Computed values

crystal  symmetry  system  method  remark  result
ferroelectric orthorhombic hafnium oxide  -  Zr replacing Hf neighboring N replacing O, charge 0, spin 1/2, on the O site with 3 Hf at a mean 2.10 Å, about C1 symmetry, nucleus: Hf with 1 N at 2.10 Å and 6 O at 2.11 to 2.24 Å, 2.1 Å from the atom with the most spin  DD-PBE0 on HSE06 geometries  the electron may be partly the host's own; the isotropic part lacks core polarization  isotropic ¹⁷⁷Hf hyperfine coupling a -24.9 MHz; axial ¹⁷⁷Hf hyperfine coupling b (A∥ = a + 2b) 0.67 MHz
ordered Hf₀.₅Zr₀.₅O₂  Pc  N replacing O neighboring Al replacing Zr, polar orthorhombic phase, Hf and Zr in alternate (001) planes, charge +3, spin 1/2, on the O site with 1 Hf and 2 Zr at a mean 2.11 Å, about C1 symmetry, nucleus: Hf with 7 O at 2.06 to 2.30 Å, 3.1 Å from the atom with the most spin  HSE  -  net spin on the atom (in its Voronoi cell) 0.010 electrons; net p spin on the atom (in its PAW sphere) 0.002 electrons; net d spin on the atom (in its PAW sphere) 0.006 electrons
pristine (110) facet of Cu  -  ordered monolayer of the thiol C12H26S (R-SH → RS* + ½ H2, R = dodecyl), molecular coverage 5.58 nm⁻², 1 per periodic cell  rev-vdW-DF2  not checked against measurements; without the metal adatoms that real thiolates bind; a thicker slab binds a little more weakly  reaction energy per molecule (from the uncoated surface and the gas, negative if favourable) -2.41 eV; reaction energy per area (from the uncoated surface and the gas, negative if favourable) -13.4 eV/nm²
β-Si₃N₄(0001) covered with NH₂ (6.0 nm⁻²) and NH (6.0 nm⁻²)  -  band of the wag of NH2 bonded to Hf and Si (mixed with the twist of NH2 bonded to Hf and Si; the higher in wavenumber of 2 such; one mode per cell) at the reacting site before the step N-H* + N-Hf(NH2)3* → (N)2Hf(NH2)2* + NH3 (earlier: HfCl4 binds at N-H and loses Cl as HCl, then NH3 replaces the grafted group's Cl with NH2, releasing HCl (three times)), 1.5 nm² surface cell  r2SCAN+rVV10  such values missed their lab check in r2SCAN+rVV10  harmonic wavenumber 965 cm-1
shorted capacitor of wurtzite Al0.67Sc0.33N (0001) on Mo(110) and under Ru(0001)  -  8 cation planes thick, ordered alloy with zigzag chains of the rarer cation, bcc Mo and hcp Ru strained to fit the film, abrupt single-domain model  LDA on r2SCAN+rVV10 geometries  not checked against measurements; an energy is sensitive to the k-mesh  energy difference between the polarities (polarized up minus down) -0.59 J/m²
amorphous InZnO_x (In/Zn = 5/1)  -  O atom (bonded to 3 In; 2.59 Å from the defect) at an O vacancy (charge +2; the missing O was bonded to 4 In; nearest metals In at 2.2 Å, In at 2.2 Å, In at 2.4 Å, In at 2.4 Å and In at 3.0 Å)  HSE06 on r2SCAN geometries  such values missed their lab check; a learned potential made the glass  quadrupole coupling C_Q of ¹⁷O 5.30 MHz
hydroxylated (101) face of α-cristobalite (SiO₂) bearing 4.9 Q³ silanols per nm²  -  etch step (*O)2HfF2 + HF(g) + H2O(g) → (*O)HfF3 + *OH + H2O(g) (HF breaking the Hf-O back bond, with H2O as the proton's relay; once the site has reacted with 1 HF; Hf in place of the reacting Si atom; the site also has a dative bond to *OH), cell area 1.63 nm²  r2SCAN+rVV10  the path runs on past a lower adduct  zero-point correction to the reaction energy (from the separated reactants to the separated products) 0.11 eV
gallium nitride (GaN)  -  interstitial F neighboring the Ga vacancy, spin magnetic moments of 2 and 1 μB in charge states 0 and -1, respectively  r²SCAN  the same atoms are lower as another defect; the spin is unsure; this method missed its lab check  transition level above valence band (0/-1) 1.12 eV; transition level below conduction band (0/-1) 1.24 eV